{"formula": "O at the asymmetric 35.4° grain boundary (1 -4 1)/(-11 -4 5) (Σ27) in bcc Mo", "case": "energetically lowest configuration sampled, 6.33 solute atoms per square nanometre", "xc": "PBEsol", "remark": "not checked against measurements; the solute changed the boundary's structure", "average E_seg per solute atom with respect to the preferred site in bulk Mo, negative if bound [eV]": -2.78}
{"formula": "amorphous HfO2 with 6.7 OH per nm²", "case": "reaction [C5H7O2]* + Hf(MeCp)2Me(OMe) → Me* + [C5H7O2]Hf(MeCp)2(OMe)* (Hf(MeCp)2Me(OMe) = methoxo(methyl)bis(methylcyclopentadienyl)hafnium) at a full inhibitor layer of acetylacetone (enol) (bound by Hacac + OH* → C5H7O2* + H2O; 3.3 per nm²), less one molecule per cell,, 1.19 nm² cell", "xc": "optB88-vdW//r2SCAN+rVV10", "remark": "not checked against measurements; one patch of a glass that a learned potential made", "apparent barrier (transition state vs. separated reactants) [eV]": 1.33, "energy barrier with respect to the adsorbed state [eV]": 2.45}